DFT results

Q: What does DFT-HSE06 give for an Al interstitial (Alᵢ) in rhombohedral GeTe (remark: the guest may have taken a host atom's site; this charge state isn't settled)?
A: The distance from the Al atom to its nearest neighbour, Ge (charge -1) is 2.49 Å.